Simulation summary

r²SCAN run on ordered W0.5Mo0.5 (#129) finished: spectral reflectance R(λ) at 450 nm = 55 %, spectral reflectance R(λ) at 550 nm = 56 %, spectral reflectance R(λ) at 633 nm = 59 %, spectral reflectance R(λ) at 650 nm = 59 %
r²SCAN run on SrLaNi2Sb2 (P-3m1) finished: spectral reflectance R(λ) at 450 nm = 31 %, spectral reflectance R(λ) at 550 nm = 31 %, spectral reflectance R(λ) at 633 nm = 48 %, spectral reflectance R(λ) at 650 nm = 48 %